Calculated properties

| formula | case | theory | remark | gallium-71 quadrupolar coupling C_Q [MHz] |
|---|---|---|---|---|
| amorphous Ga-Zn oxide (Ga:Zn = 5:1) | Ga atom (bonded to 4 O at 1.78 to 1.90 Å), defect-free, quenched sample 5 | HSE06 on r2SCAN geometries | such values missed their lab check; a learned potential made the glass | -16.4 |